Simulation summary

Crystal	System	Theory	Remark	Result
La₂O₃(0001) (hexagonal, hydroxylated, 10.0 OH/nm²)	band of the O-H stretch of weakly hydrogen-bonded OH bonded to three La (2 modes per cell) at the reacting site after the step O-H* + MoO2Cl2 → O-MoO2Cl* + HCl, 1.2 nm² cell	rev-vdW-DF2	one of several forms of this termination; the product may have lower forms	bond length averaged over the stretching bonds 0.975 Å
clean Ni(111)	ordered monolayer of the carboxylic acid C12H25NO2 (R-COOH → RCOO* + ½ H2, R = 11-aminoundecyl)	optB88-vdW on rev-vdW-DF2 geometries	not checked against measurements; a small difference, which magnifies errors	differential reaction energy per molecule from 3.85 to 4.81 molecules/nm² (negative = favorable) -2.6 eV; differential reaction energy per molecule from 4.81 to 5.50 molecules/nm² (negative = favorable) -2.0 eV